r2SCAN gives Li impurity in Zr (zirconium) [P6_3/mmc, hexagonal] (remark: this method missed its lab check on differences between solutes) an activation energy for vacancy-mediated diffusion at equilibrium, referenced to the most stable site of 2.83 eV.